First-principles data

[r²SCAN] (10-12)-oriented TlScMo2O8 surface in P-3m1, top layer O, then O: surface energy = 0.31 J/m2
[r²SCAN] V4Zn5 in I4/mmm, (100) surface, ending in 2 Zn over V: work function = 3.59 eV
[HSE06] (100)-oriented Ba2ZrTiO6 surface in Fm-3m, top layer Ba2O2, then ZrTiO4, from the bulk band edges: ionization potential = 4.17 eV
[r²SCAN on a learned potential's paths] Ba3Sc2O5S in P4/mmm, Ba migration by the interstitial mechanism, charge: 2, path: the easiest that leads in all three directions: migration barrier in all three directions = 2.70 eV
[DD-RSH-CAM] SrLaAgSe2S in Cmcm, sulfur monovacancy (remark: further charges may be stable): transition level above valence band (+2/+1) = 1.08 eV, transition level below conduction band (+2/+1) = 1.48 eV, transition level above valence band (+1/0) = 1.20 eV, transition level below conduction band (+1/0) = 1.36 eV
[r²SCAN+rVV10] (11-20)-oriented NiSc7Br12 surface in R-3, top layer Br, then Br, Br and Sc: outer atoms move out from slab middle (Br) = -0.07 Å
[PBE0] magnesium monoxide, scandium at the magnesium position adjacent to boron at the magnesium position (remark: B_Mg–Sc_Mg(-2) has rearranged away from the named sites): transition level above valence band (-1/-2) = 6.69 eV
[HSE06] β-gallium sesquioxide in C2/m, gallium-vacancy-assisted migration of gallium-site silicon, charge state -2 (remark: r2SCAN's barrier changed by +0.40 eV from the smaller supercell to the larger, so it may not be converged in the cell's size): migration barrier (within the (1 0 0) plane) = 3.23 eV, top of the highest hop in which the guest moves = 3.27 eV
[r²SCAN with HSE06 band edges] calcium metagermanate perovskite in Pnma, calcium antisite on the germanium site, in the growth that favours it most (remark: further charges may be stable): formation energy with Fermi level at valence band top (charge -1) = 6.25 eV, formation energy with Fermi level at valence band top (charge -2) = 7.76 eV
[r²SCAN] Cu2CdSi0.5Ge0.5S4 in Pmn21, random alloy: mixing energy = 0.8 meV/atom, interaction parameter = 0.025 eV per shared site, density = 4.46 g/cm³, volume above Vegard's law = 0.0 %
[r²SCAN+rVV10] Ag2In2TeSe3 in C2: nearest neighbours (In–Se) = 2.60 Å, nearest neighbours (Ag–Se) = 2.64 Å, nearest neighbours (Ag–Te) = 2.77 Å
[r²SCAN] (10-1)-oriented ScHf3S6 surface in C2/m, top layer ScHf3S6, then ScHf3S6: surface energy = 0.59 J/m2